{"formula": "CuMgAuSiTe₄", "sg": "No. 82", "xc": "HSE06+D3", "V/N [Å^3/atom]": 28}
{"formula": "vanadium telluride (V₅Te₈)", "sg": "No. 12", "case": "(201̄) surface plane", "xc": "r2SCAN", "γ_surf [J m-2]": 0.5}
{"formula": "zinc tin sulfide (Zn₂SnS₄)", "sg": "No. 121", "xc": "r2SCAN", "κ_lat along the a axis at room temperature from the phonon Boltzmann equation in r2SCAN [W/m-K]": 8.46, "lattice thermal conductivity along the b axis at room temperature (BTE, r2SCAN) [W/m-K]": 8.46, "lattice contribution to the c-axis thermal conductivity at room temperature from Boltzmann transport theory at the r2SCAN level [W/m-K]": 13.08, "κ-weighted median phonon MFP (r2SCAN, BTE, 300 K) [nm]": 145.7, "isotopically pure average lattice thermal conductivity at room temperature (r2SCAN, BTE) [W/m-K]": 10.36, "four-phonon contribution to the total scattering rate of heat-carrying phonons at room temperature (BTE, r2SCAN) [%]": 9.6}
{"formula": "copper zinc indium sulfide (CuZn₂InS₄)", "sg": "No. 82", "case": "temperature: 300", "xc": "r2SCAN", "maximum directional lattice thermal conductivity at room temperature from the Boltzmann transport equation with r2SCAN [W/m-K]": 12.68, "isotopically pure average lattice thermal conductivity at room temperature (r2SCAN, BTE) [W/m-K]": 12.70, "four-phonon contribution to the total scattering rate of heat-carrying phonons at room temperature (BTE, r2SCAN) [%]": 15.8, "κ-weighted median phonon MFP (r2SCAN, BTE, 300 K) [nm]": 211.0, "κ_lat along the a axis at room temperature from the phonon Boltzmann equation in r2SCAN [W/m-K]": 12.68, "lattice thermal conductivity along the b axis at room temperature (BTE, r2SCAN) [W/m-K]": 12.68}
{"formula": "BaTb2O4", "sg": "Pnma", "xc": "r2SCAN", "K_0 [GPa]": 124}
{"formula": "Ta₂BN", "sg": "No. 63", "xc": "r2SCAN", "V/N [Å^3/atom]": 11}
{"formula": "NOCl", "sg": "No. 11", "xc": "optB86b-vdW", "net magnetization [μ_B/atom]": 0.0}
{"formula": "BaRhP", "sg": "P213", "xc": "r²SCAN, from the Fermi surface", "average plasma frequency ω_p [eV]": 2.29}
{"formula": "ZrW7", "sg": "P4/mmm", "case": "(001) surface", "xc": "r²SCAN+rVV10", "γ_surf [J m-2]": 3.9}
{"formula": "zinc indium tin phosphide (ZnIn₂SnP₄)", "sg": "No. 121", "xc": "HSE06", "calculated electronic band gap [eV]": 1.5}
{"formula": "SbTe₅", "sg": "No. 10", "xc": "rev-vdW-DF2", "V/N [Å^3/atom]": 33}
{"formula": "2H-SnS2", "sg": "P-3m1", "xc": "AMSET without the carriers' screening of phonons (r²SCAN's bands fitted to HSE06's, with spin-orbit coupling)", "fraction of electron scattering due to polar phonons in the pure crystal at 600 K [%]": 91, "n-type power factor anisotropy at 600 K (AMSET, best-axis peak over worst-axis value at the same doping)": 4.3, "AMSET power factor at 600 K and optimal electron doping along the most favourable axis [μW/(cm K²)]": 23.8, "electrical conductivity at an electron concentration of 10¹⁹ cm⁻³ and 600 K (AMSET) [S/cm]": 33, "AMSET-calculated mobility at 600 K for an electron concentration of 10¹⁹ cm⁻³ [cm2/V·s]": 20}
{"formula": "AgCo4InSe8", "sg": "F-43m", "xc": "r2SCAN", "shear modulus [GPa]": 37, "Young modulus [GPa]": 98}
{"formula": "SrZrO3", "sg": "Pnma", "xc": "r2SCAN", "κ_lat along the a axis at room temperature from the phonon Boltzmann equation in r2SCAN [W/m-K]": 3.72, "lattice thermal conductivity along the b axis at room temperature (BTE, r2SCAN) [W/m-K]": 3.90, "lattice contribution to the c-axis thermal conductivity at room temperature from Boltzmann transport theory at the r2SCAN level [W/m-K]": 3.67, "κ-weighted median phonon MFP (r2SCAN, BTE, 300 K) [nm]": 18.4, "isotopically pure average lattice thermal conductivity at room temperature (r2SCAN, BTE) [W/m-K]": 3.79, "four-phonon contribution to the total scattering rate of heat-carrying phonons at room temperature (BTE, r2SCAN) [%]": 11.5, "observed": "thermal conductivity 0.0226 W/(cm K) (ceramic, 298.2 K, 88% dense)"}
{"formula": "C49 HfSi2", "sg": "Cmcm", "case": "(010) surface", "xc": "r2SCAN", "workfunction [eV]": 4.2, "observed": "HfSi2 (Cmcm): work function 4.51 eV (298 K)"}
{"formula": "ordered Mg₀.₂Zn₀.₈Se", "sg": "No. 156", "xc": "r2SCAN", "V/N [Å^3/atom]": 23}